{"compound": "SrIr2B2", "space_group": "Fddd", "method": "r2SCAN", "bulk modulus [GPa]": 178}
{"compound": "NiGaSn", "space_group": "P4/nmm", "method": "r2SCAN", "bulk modulus [GPa]": 101}
{"compound": "CsSn9Se12S6", "space_group": "P-3m1", "method": "r2SCAN+rVV10", "bulk modulus [GPa]": 17}
{"compound": "LaBi2O4Cl", "space_group": "P4/mmm", "method": "r2SCAN", "bulk modulus [GPa]": 70}
{"compound": "CaCu2S2", "space_group": "P-3m1", "method": "r2SCAN+rVV10", "bulk modulus [GPa]": 87}
{"compound": "LaYPb6", "space_group": "Fm-3m", "method": "r2SCAN", "bulk modulus [GPa]": 53}
{"compound": "Li2HfN2", "space_group": "P-3m1", "method": "r2SCAN+D4", "bulk modulus [GPa]": 149}
{"compound": "Nb4C3", "space_group": "Cmmm", "method": "r2SCAN", "bulk modulus [GPa]": 259}
{"compound": "WMn2Pt5", "space_group": "Cmmm", "method": "r2SCAN", "bulk modulus [GPa]": 226}
{"compound": "BaY2Hf3Te3", "space_group": "I4/mmm", "method": "r2SCAN", "bulk modulus [GPa]": 58}
{"compound": "BeAl2C2", "space_group": "I-42d", "method": "PBEsol", "bulk modulus [GPa]": 173}
{"compound": "Si33C31", "space_group": "P-43m", "method": "r2SCAN", "bulk modulus [GPa]": 219}
{"compound": "Co3NiSi8", "space_group": "Pm-3m", "method": "r2SCAN", "bulk modulus [GPa]": 195}
{"compound": "NbZn2Al", "space_group": "P4/mmm", "method": "r2SCAN", "bulk modulus [GPa]": 137}
{"compound": "RuInSi2P5", "space_group": "P1", "method": "r2SCAN", "bulk modulus [GPa]": 112}
{"compound": "Sc2S3 (scandium sesquisulfide)", "space_group": "P-1", "method": "r2SCAN", "bulk modulus [GPa]": 75}